Simulation summary

crystal & space group & case & functional & result \\
\hline
tetragonal Ru$_{4}$Pd$_{4}$Ni & No. 139 & +1% uniaxial strain along [001] & LDA (VWN) & DOS within ~0.2 eV of E$_{F}$ 1.469 states/eV per atom \\
tetragonal Hf$_{4}$MoN$_{4}$ & No. 87 & - & PBEsol & ΔH$_{f}$ -1.57 eV/atom \\
Nb2VPt & P42/mmc & spins ferromagnetic & PBEsol & volume 15.9 Å3/atom \\
monoclinic YInAl$_{2}$O$_{6}$ & No. 8 & - & r²SCAN & directionally averaged hole effective mass (harmonic mean) 1.744 mₑ \\